Calculated properties

At the r2SCAN level, Heusler InZrAu2 in Fm-3m shows a reflectance at 450 nm of 56 %, a reflectance at 550 nm of 57 %, a reflectance at 633 nm of 59 % and a reflectance at 650 nm of 59 %.

According to r2SCAN, tetragonal Ir2CrMo in P4/mmm has a reflectance at 450 nm of 59 %, a reflectance at 550 nm of 63 %, a reflectance at 633 nm of 64 % and a reflectance at 650 nm of 64 %.

At the r2SCAN level, orthorhombic In3Ni2Sr3 in Cmcm shows a reflectance at 450 nm of 52 %, a reflectance at 550 nm of 56 %, a reflectance at 633 nm of 58 % and a reflectance at 650 nm of 58 %.

At the r2SCAN level, tetragonal AuPt4Fe in P4/mmm shows a reflectance at 450 nm of 64 %, a reflectance at 550 nm of 68 %, a reflectance at 633 nm of 70 % and a reflectance at 650 nm of 70 %.